First-principles data

compound, space group, case, method, remark, result
clean (0001) surface of ruthenium, -, "O atom (in CO; bonded to C) of reacted CoCp(CO)2 (split into C6H5CoO (on Ru) and CO (on Ru)), coverage 0.99 × 10¹⁴ cm⁻²", PBEsol ΔSCF on r2SCAN+rVV10 geometries, "its lab check passed, but had no case like this; other products may be lower", "core-level O 1s binding energy (from the Fermi level, calibrated to one measured line) 531.86 eV"
pyridine adsorbed on bare Cu2O(111), -, "intact molecule, surface coverage 0.81 nm^-2", r2SCAN+rVV10, -, net Bader charge on the adsorbate 0.10 e; vacuum level shift on adsorption -1.27 eV
a-In–Ga–Zn–O with cation ratio In:Ga:Zn = 3:1:1, -, "random O atom, defectless", r2SCAN with half a core hole, such values missed their lab check; a learned potential made the glass, "onset of the O K-edge absorption (where the cross-section reaches 0.25 Mb, with 1 eV broadening, calibrated to ZnO's measured peak, mean over 32 sites) 531.71 eV; onset of the O K-edge absorption (where the cross-section reaches 0.25 Mb, with 1 eV broadening, calibrated to ZnO's measured peak, lowest of 32 sites) 530.55 eV; onset of the O K-edge absorption (where the cross-section reaches 0.25 Mb, with 1 eV broadening, calibrated to ZnO's measured peak, highest of 32 sites) 533.06 eV; scatter (1σ) of the onset of the O K-edge absorption (over 32 sites) 0.52 eV; onset of the O K-edge absorption (where the cross-section reaches 0.25 Mb, with 1 eV broadening, calibrated to ZnO's measured peak, mean over the 8 sites where it's bonded to 2 In and 1 Ga) 531.87 eV; onset of the O K-edge absorption (where the cross-section reaches 0.25 Mb, with 1 eV broadening, calibrated to ZnO's measured peak, mean over the 3 sites where it's bonded to 2 In, 1 Ga and 1 Zn) 532.18 eV"
"a free-standing (110) film of 8 cation layers cut from cubic (fluorite, Fm-3m) CeO2", -, with 4 HF taken up on each face per 42 Å² cell, one-shot HSE06 on r2SCAN+rVV10 orbitals and geometries, not checked against measurements; sensitive to the arrangement of H, "change in ionisation energy from the bare film (from the bulk band edge, mean of both faces) 2.15 eV"
[Ti(C5H7O2)(OH)3(H2O)] in aqueous solution, -, "distorted octahedral, singlet, ligand bound by 2 carbonyl O; ligand, in any protonation state: acetylacetonate", B3LYP-D4/C-PCM with no outer waters, -, shortest bond length from Ti to the ligand's carbonyl O 2.041 Å; longest bond length from Ti to the ligand's carbonyl O 2.049 Å; shortest bond length from Ti to hydroxide 1.838 Å; longest bond length from Ti to hydroxide 1.861 Å; bond length from Ti to water 2.335 Å
the gas-phase reaction SnCl3I → SnCl2I + Cl, -, -, PBE0-D3(BJ), -, bond dissociation enthalpy at 298 K 334.2 kJ/mol; reaction entropy at 298 K and 1 bar 148 J/(mol K)
elementary step CH3CH* + * → CH3C* + H* on Mo(110), -, -, r2SCAN+rVV10//rev-vdW-DF2, not checked against measurements, reaction energy (each species adsorbed separately) -0.83 eV
"hydroxyl-terminated monoclinic HfO2 (-111) (terminal OH: 2.3 nm⁻², bridging OH: 2.3 nm⁻², H2O: 2.3 nm⁻²)", -, "surface Hf atom (bonded to 6 O, and to O of the adsorbate; 1.9 Å below the adsorbate-free surface's top heavy atom) beside reacted HCOOH (split into CHO2 (on Hf) and H (on O)), coverage 0.76 × 10¹⁴ cm⁻²", r2SCAN+rVV10, other products may be lower, shortest bond length Hf-O 1.99 Å; longest bond length Hf-O 2.33 Å; bond length Hf-O (to the adsorbate) 2.16 Å
monolayer of GeS isostructural with SnS, -, "biaxially strained by +4%, initialized in a polar state and then relaxed", HSE06 on r2SCAN+rVV10 geometries, not checked against measurements, calculated band gap 2.64 eV
reaction H2O* + O* → 2 OH* on Si-terminated MnP-type RhSi(011) (axes b < a < c), -, -, RPBE//rev-vdW-DF2, not checked against measurements, reaction energy (each species adsorbed separately) -2.07 eV
amorphous indium-zinc oxide (1:1 In:Zn), -, "Zn atom (neighbours O at 1.89, 2.00, 2.05 and 2.06 Å; nearest metal In at 2.77 Å; 2.06 Å from the defect) at an O vacancy (charge +1; the missing O was bonded to 2 In and 1 Zn; nearest metals In at 2.0 Å, Zn at 2.1 Å, In at 2.3 Å, In at 3.1 Å and Zn at 3.8 Å)", HSE06 on r2SCAN geometries, a learned potential made the glass; it may ionize in a larger cell; this form is never the stable one in HSE06, net s spin on the atom (in its PAW sphere) 0.001 electrons; net p spin on the atom (in its PAW sphere) 0.002 electrons; net d spin on the atom (in its PAW sphere) 0.006 electrons
"freestanding ZrO2 membrane with (100) faces and 6 cation layers, derived from the monoclinic P21/c polymorph", -, "28 Å² surface cell, 1 NH3 added to each of the top and bottom faces", HSE06 on r2SCAN+rVV10 geometries, not checked against measurements, "surface energy (mean of both faces, relative to the crystal and free NH3 at 0 K) 0.86 J/m²; energy relative to the bulk monoclinic (P21/c) phase and free NH3 at 0 K 248.3 meV per cation; energy change from the bare film (per NH3 taken up, negative if favorable) -1.318 eV"
corundum (aluminum oxide), -, "Nb-for-Al substitution (NbAl), most favourable atomic arrangement for each defect charge", DFT (r2SCAN), not checked against measurements, "lowest principal value of the elastic dipole (positive if it expands the crystal) (charge +2, Fermi level at the valence band top) 10.4 eV; middle principal value of the elastic dipole (positive if it expands the crystal) (charge +2, Fermi level at the valence band top) 10.4 eV; highest principal value of the elastic dipole (positive if it expands the crystal) (charge +2, Fermi level at the valence band top) 25.4 eV"
3C-SiC, F-43m, "Ga on C's site, charge +2, 3 unpaired electrons", DFT (PBEsol), "its small supercell probably lowers the symmetry; from a small supercell, whose images affect the defect strongly", on-site force constant of Ga (in any direction) 14.8 eV/Å²
wurtzite GaN co-doped with Zn on 2.08% of cation sites and O on 2.08% of anion sites, -, "fully relaxed, single Ga47ZnN47O SQS", r2SCAN+rVV10, not checked against measurements, static permittivity perpendicular to c (at fixed strain) 9.58; static permittivity along c (at fixed strain) 10.58
GaF3(01-12) with an extra GaF3 formula unit, -, "reaction Ga* + 3 F* + SiCl4(g) → GaF2Cl(g) + SiFCl3(g) at the added Ga atom (originally bonded to 6 F), A = 2.01 nm² per surface cell", ωB97M-V//r2SCAN+rVV10, r2SCAN+rVV10 missed its lab check on which materials etch, overall reaction energy per atom removed 1.85 eV